ωB97X-D3(BJ) run on gaseous CrCp(CO)(NO)⁻, doublet, anion of: carbonyl(cyclopentadienyl)(nitrosyl)chromium finished: Hirshfeld charge on the Cr atom = 0.27 e, Hirshfeld charge on the cyclopentadienyl ligand = -0.41 e, Hirshfeld charge on the carbonyl ligand = -0.36 e, Hirshfeld charge on the nitrosyl ligand = -0.49 e, Hirshfeld spin population on the Cr atom = 1.99, Hirshfeld spin population on the cyclopentadienyl ligand = 0.10
ωB97X-D3(BJ) run on gaseous CrO2H(NMe2), name: (dimethylamido)hydridodioxochromium finished: Hirshfeld charge on the Cr atom = 0.64 e, Hirshfeld charge on each O atom = -0.33 e, Hirshfeld charge on the lone H on the central Cr = -0.08 e, Hirshfeld charge on the dimethylamido ligand = 0.10 e